First-principles data

Calculations on ZrTi3Si4 (space group Pmm2) with MS2 (remark: doubtful: it includes the strain energy of another functional's geometry) yield an E_form of -0.4 eV atom⁻¹.

Calculations on trigonal W3VS7Se (space group P3m1) with PBE+D3(BJ) yield an E_form of -0.9 eV atom⁻¹.

With DFT (r2SCAN), we obtain for trigonal TaNbP2 (space group P3m1) an E_form of -0.2 eV atom⁻¹.

With PET-OMat-S (machine-learned potential), we obtain for cubic RuNiSi (space group F-43m) an E_form of 0.1 eV atom⁻¹.

Calculations on PbGe2SiO8 (space group P3m1) with DFT (LDA) (remark: doubtful: it includes the strain energy of another functional's geometry) yield an E_form of -1.7 eV atom⁻¹.

Calculations on monoclinic Ga2Al2As3Sb (space group Pm) with DFT (r2SCAN) yield an E_form of -0.5 eV atom⁻¹.

With DFT-PBEsol, we obtain for trigonal PbGe2Se3 (space group P-3m1) an E_form of -0.3 eV atom⁻¹.

Calculations on HoEr2CoGe3 (space group C2/m) with DFT-PBE yield an E_form of -0.8 eV atom⁻¹.